Task: estimate the BEEF-vdW result for cubic Ta$_{3}$Ir (Pm-3n).
Answer: energy of formation -0.46 eV per atom

Task: estimate the LDA result for orthorhombic MgScZr$_{2}$ (Pmm2) (remark: doubtful: it includes the strain energy of another functional's geometry).
Answer: energy of formation 0.05 eV per atom

Task: estimate the r²SCAN result for orthorhombic Ni$_{3}$Ag$_{3}$Au$_{2}$In$_{16}$ (I222).
Answer: energy of formation -0.09 eV per atom

Task: estimate the PBEsol result for Al2O3 (C2/c).
Answer: energy of formation -2.95 eV per atom
When Al2O3 (phase not stated) is measured, the formation enthalpy is -1676 kJ/mol (298.15 K).

Q: What does r²SCAN+D3(BJ) give for rhombohedral In$_{2}$Al$_{5}$As$_{6}$Sb (R3m)?
A: The energy of formation is -0.45 eV per atom.

Q: What does r²SCAN+rVV10 give for orthorhombic TaNiGe (Pnma)?
A: The energy of formation is -0.47 eV per atom.

Q: What does mBEEF give for monoclinic AsP (C2/m) (remark: doubtful: it includes the strain energy of another functional's geometry)?
A: The energy of formation is 0.12 eV per atom.

Task: estimate the r²SCAN+rVV10 result for tetragonal Sc$_{3}$Pd$_{2}$ (P4/mbm) (remark: doubtful: it includes the strain energy of another functional's geometry).
Answer: energy of formation -0.72 eV per atom